First-principles data

compound	symmetry	system	functional	remark	result
tungsten	Pm-3n	silicon substitutional (12-fold site), substituted fraction x = 1/32	TPSS	-	density of states N(E) averaged over approximately EF ± 0.4 eV 0.489 states/eV per atom
(001) Ca2ZnO3 surface	Immm	film thickness 14.5 Å	HSE06	-	calculated direct band gap 2.512 eV
Ta8Mo	I4/mmm	-	PET-MAD-S 1.6 (machine-learned potential)	-	E_f -0.05 eV per atom
(010) Ti2Ta2Zn surface	Fmmm	film thickness 8.7 Å	SOGGA	-	work function φ 4.39 eV
YbPdPb	P-62m	-	HSE06	-	calculated electronic band gap 0.00 eV
(010) Ru3Ga2Al surface	Cmmm	film thickness 6.3 Å	r²SCAN+SOC	-	density of states N(E) averaged over approximately EF ± 0.2 eV 0.936 states/eV per atom
Ba4CaTe5	-	(11-20) thin film, around 10 Å thick, {110} surface in the parent cubic setting, substitutional Sr on the outermost Ba sites	HSE06	-	calculated electronic band gap 2.34 eV
orthorhombic cadmium stannate	-	phosphorus substitutional on oxygen (5-fold site), substituted fraction x = 1/16	r2SCAN	doubtful: the moment doesn't fit the electron count, so bands are partly filled on this k-mesh	net μ_spin per cell 0.501 μB; maximum local spin moment 0.177 μB